formula; space group; system; method; result
ordered NiSi0.25Ge0.75; Pm, monoclinic; -2.4% (100) biaxial strain; PET-OMAD-S (machine-learned potential); "energy relative to the unstrained structure 7.282 meV/atom; average of the two in-plane principal stresses (tension taken as positive) -3.940 GPa"
B2 MnNi; -; [001], [110] shear strain component = +1.5%; PET-OMat-S (machine-learned potential); "energy relative to the unstrained structure 0.842 meV/atom; σ_shear 1.466 GPa"
γ-MgH2; Pbcn; +2% biaxial strain in the (001) plane; vdW-DF-cx; "energy relative to the unstrained structure 2.297 meV/atom; average of the two in-plane principal stresses (tension taken as positive) 1.747 GPa"
ordered Sn0.2Ge0.4Si0.4; Cm, monoclinic; under biaxial strain of -3% in the (100) plane, other dimensions fixed; GFN1-xTB (tight binding); "energy relative to the unstrained structure 25.82 meV/atom; average of the two in-plane principal stresses (tension taken as positive) -5.920 GPa"
beryllium chloride (BeCl2); P-3m1, trigonal; -1.6% axial strain in the [1-100] direction; PBE+D3(BJ); "energy relative to the unstrained structure 1.299 meV/atom; longitudinal stress in uniaxial tension (+) or compression (−) -1.548 GPa"
Cd2PI; P3m1, trigonal; +1% axial strain in the [11-20] direction; LDA; "energy relative to the unstrained structure 0.425 meV/atom; longitudinal stress in uniaxial tension (+) or compression (−) 0.465 GPa"
ZrNbO4; P-4m2; -0.75% biaxial strain in the (001) plane; PET-MAD-S 1.6 (machine-learned potential); "energy relative to the unstrained structure 2.182 meV/atom; average of the two in-plane principal stresses (tension taken as positive) -4.320 GPa"
Pb4AgO4Cl; P4/n, tetragonal; -2.25% (001) biaxial strain; rev-vdW-DF2; "energy relative to the unstrained structure 4.826 meV/atom; average of the two in-plane principal stresses (tension taken as positive) -1.433 GPa"